DFT results

[rev-vdW-DF2] reaction MoCp(CO)2(NO)* + O* → Mo(CO)2(NO)* + cyclo[CH(O)CHCHCHCH]* on Mo(110) (remark: this method missed its lab check; the path may rise further; only an estimate, as no saddle converged): activation barrier with respect to the separately adsorbed reactants = 4.89 eV
[ωB97M-V//ωB97X-D3(BJ)] reactant complex of the gas-phase reaction MoO2Br2 + Si(NH2)(OSiH3)3 → MoO2(NHSi(OSiH3)3)Br + HBr, singlet; second reactant: a molecular model of an amino group on oxide; surface modeled: silicon oxynitride (remark: not checked against measurements): enthalpy at 298 K with respect to the infinitely separated reactants = -84.6 kJ/mol
[hybrid DFT (HSE06)] α-quartz SiO2 (P3221), C on Si's site next to a vacancy of O, charge -1, spin 1/2, about C1 symmetry, nucleus: Si with 3 O at 1.61 to 1.65 Å and 1 C at 1.87 Å, 1.87 Å from the atom with the most spin: net spin within the atom's Voronoi cell = 0.046 electrons, PAW-sphere s spin population of the atom = -0.007 electrons, Np↑ − Np↓ in the atom's PAW sphere = 0.002 electrons, d-orbital spin population in the atom's PAW sphere = 0.015 electrons
[r2SCAN on HSE06 geometries] diamond cubic Si (No. 227), carbon interstitial complexed with antimony on a lattice site, charge 0, spin 1/2, about Cs symmetry, nucleus: Si with 1 C at 1.80 Å and 3 Si at 2.33 to 2.41 Å, 3.08 Å from the atom with the most spin: net spin within the atom's Voronoi cell = 0.017 electrons
[LDA on r2SCAN geometries] InAs (F-43m), extrinsic stacking fault on (111): electron potential energy discontinuity at the fault, positive if higher on the cation-face side = 0.015 eV
[DFT (LDA)] a (001) superlattice of rock-salt MgO and BeO, 1 and 1 cation planes in turn, stress-free, space group P21, pseudocubic axes a ≤ b, single domain at 0 K and fixed strain (remark: not checked against measurements; the rock-salt cell is probably only metastable; r2SCAN+rVV10 misses the rise in permittivity seen in real (Be,Mg)O films): orientationally averaged static dielectric constant = 7.69, total (electronic + ionic) out-of-plane dielectric constant = 7.57, static relative permittivity along the a axis = 7.28, total (electronic + ionic) dielectric constant along b = 8.20, zero-frequency relative permittivity for E ∥ c = 7.59
[LDA on PBEsol geometries] CuAl2 (No. 140), random distribution of interstitial oxygen, 6.2 defects per 100 lattice sites: g(EF), electronic density of states per atom at the Fermi level = 0.29 states/(eV atom)
[DFT (r2SCAN)] glassy InGaZnO4, O atom (bonded to 2 In and 2 Ga; 3.43 Å from the defect) at interstitial H (charge +1; as a hydroxyl; nearest metals In at 2.5 Å, Ga at 2.6 Å, Ga at 2.7 Å, Zn at 2.7 Å and In at 3.0 Å) (remark: not checked against measurements; a learned potential made the glass; without the cell's charged background, about 0.2 eV higher per unit of positive charge; with the core hole its sign may differ): initial-state ΔBE(O 1s) vs. the O mean in the defect-free film = 0.66 eV, defect-induced initial-state shift in the O 1s binding energy of the same atom = 0.09 eV
[HSE06 on r2SCAN geometries] amorphous oxide with a metal composition of In:Ga:Zn = 10:1:1, O atom (bonded to 3 In and 1 Zn; 2.46 Å from the defect) at an O vacancy (charge 0; the missing O was bonded to 3 In; nearest metals In at 1.4 Å, In at 2.1 Å, In at 2.2 Å, In at 3.2 Å and In at 3.6 Å) (remark: such values missed their lab check; a learned potential made the glass): C_Q (e²qQ/h) of ¹⁷O = 1.73 MHz
[DD-PBE0 on HSE06 geometries] beta-Si3N4 (P63/m), C on N's site next to a vacancy of N, charge +1, spin 1/2, on the N site with 3 Si at a mean 1.74 Å and the N site with 3 Si at a mean 1.74 Å, about C1 symmetry, nucleus: N with 3 Si at 1.73 to 1.75 Å, 3.09 Å from the atom with the most spin (remark: this charge is never the stable one): isotropic ¹⁴N hfcc = 3.00 MHz, ¹⁴N dipolar HFCC A_dip (A∥ = A_iso + 2A_dip) = 1.43 MHz, quadrupolar coupling constant CQ for nitrogen-14 = -2.15 MHz, net spin within the atom's Voronoi cell = 0.026 electrons
[r2SCAN+rVV10] Hf(OiPr)4 adsorbed on hydroxylated anatase TiO2(001), with 4.7 terminal OH per nm², associative (non-dissociative) adsorption at 0.39 nm⁻² (remark: distant slab atoms move, so it may depend on the cell's size; the real surface's reconstruction is left out): net Bader charge of the adsorbate = 0.32 e, change in vacuum level on adsorption = -0.88 eV
[PBE0-D3(BJ)] gas-phase reaction BiF3 + H2O → BiF2(OH) + HF (remark: not checked against measurements): ΔH_298K for the reaction = 25.9 kJ/mol, ΔS_rxn at 298 K and 1 bar = 4 J/(mol K)
[rev-vdW-DF2//r2SCAN+rVV10] clean tungsten (110) surface, reaction Mo(cht)(CO)3 → Mo(cht)(CO)2* + CO* (Mo(cht)(CO)3 = tricarbonyl(cycloheptatriene)molybdenum) at a full inhibitor layer of trimethoxy(propyl)silane (bound by Si(nPr)(OMe)3 → SiC5H13O2* + CH2O* + ½ H2; 2.0 per nm²), in-plane cell area 1.48 nm² (remark: not checked against measurements; the inhibitors move aside, over an unknown barrier): reaction energy before product desorption, relative to the separated reactants = -0.61 eV
[DFT (PBEsol)] monoclinic ZrO2, Ti_i migration, path: the lowest for long-range travel along one line, charge +2 (remark: a change of spin could lower the barrier; not checked against measurements): lowest eigenvalue of the saddle-point elastic dipole tensor relative to the orientation-averaged ground state (positive for lattice expansion) = 0.9 eV, ΔP2 (ΔP1 ≤ ΔP2 ≤ ΔP3), principal values of the saddle-point elastic dipole minus the orientation-averaged ground-state dipole, positive = expansive = 11.6 eV, largest principal value of the saddle-point elastic dipole tensor relative to the orientationally averaged ground-state dipole tensor (positive for lattice expansion) = 25.1 eV
[binary-encounter-Bethe (BEB) theory on Hartree-Fock orbitals with an ωB97M-V threshold] gaseous Ir(OH)3, name: trihydroxoiridium (remark: not checked against measurements; Hartree-Fock's electronic state may differ from DFT's): total ionization cross section at an incident electron energy of 10 eV = 0.143 Å², total ionization cross section at an incident electron energy of 12 eV = 0.496 Å², total ionization cross section at an incident electron energy of 15 eV = 1.31 Å², total ionization cross section at an incident electron energy of 20 eV = 3.20 Å², total ionization cross section at an incident electron energy of 30 eV = 6.44 Å², total ionization cross section at an incident electron energy of 50 eV = 9.40 Å²
[hybrid DFT (HSE06)] an O vacancy near the interface of amorphous SiO2 on amorphous InGaZnO4, 3.3 Å into the amorphous InGaZnO4 from interface 1 (remark: one site in one model; one charge is only metastable; the glass itself may hold the carrier; includes a wider rearrangement of the stack; this method missed its lab check): Et − Ev (+1/0), a-InGaZnO4 = 2.67 eV